According to WC, fluorite-type SiO2 (space group Fm-3m) has a computed energy gap of 1.92 eV. Measurements on SiO2 (quartz, P3121) find a band gap of 9.0 eV (approximate).
At the GGA-PBEsol level, Pb<sub>2</sub>ZrHfO<sub>6</sub> (space group P4mm) shows a computed energy gap of 2.15 eV.
According to GGA-PBEsol, SnSi<sub>2</sub>O<sub>6</sub> (space group C2) (applied [001]–[010] shear of +3.6%) has a computed energy gap of 3.29 eV.
At the RPBE level, Rb<sub>2</sub>Se<sub>3</sub> (space group Cmc2<sub>1</sub>) (-2.25% axial strain along [010] at fixed cross-section) shows a computed energy gap of 0.72 eV.
According to GGA-PBE, ordered Hf<sub>0.5</sub>Ti<sub>0.5</sub>Si<sub>2</sub> (space group Amm2) (-1.5% (010) biaxial strain, out-of-plane dimension fixed) has a computed energy gap of 0.00 eV.
At the HSE level, InGaAlP<sub>3</sub> (space group P3m1) (lattice fixed to that of InGaAlAs<sub>3</sub>) shows a computed energy gap of 1.00 eV.
At the GGA-PBE level, Ag4PdNiSn2 (space group Pm) (+3% biaxial strain in the (001) plane) shows a computed energy gap of 0.00 eV.
At the r2SCAN+rVV10 level, FeCoNi (space group P3m1) shows a computed energy gap of 0.00 eV.
According to GGA-PBE, layered hexagonal AlN (space group P63/mmc) (-1.2% uniaxial strain along [0001]) has a computed energy gap of 3.36 eV. In the lab, unstrained AlN (phase not stated) shows a band gap of 6.2 eV (298 K, second group's measurement, ±0.1 eV, optical absorption).
At the vdW-DF-cx level, TiWCr<sub>2</sub>C<sub>2</sub> (space group P4mm) shows a computed energy gap of 0.00 eV.
At the HSE level, an atomically thin sheet of WO<sub>2</sub> shows a computed energy gap of 2.12 eV.
At the GGA-PBE level, IrAl<sub>3</sub> (space group P-6m2) shows a computed energy gap of 0.00 eV.
According to PBE+D3, an atomically thin sheet of As<sub>2</sub>STe<sub>2</sub> has a computed energy gap of 0.71 eV.
According to PBE+D3, Al<sub>3</sub>As<sub>2</sub>Sb (space group P3m1) (under biaxial strain of -3% in the (11-20) plane) has a computed energy gap of 0.38 eV.
At the HSE level, an atomically thin sheet of ordered GaTe<sub>0.5</sub>Se<sub>0.5</sub> (uniaxially strained by +4.5% along a shortest lattice vector) shows a computed energy gap of 1.75 eV.
According to GGA-PBEsol, La2IrAuSi2 (space group Imm2) has a computed energy gap of 0.00 eV.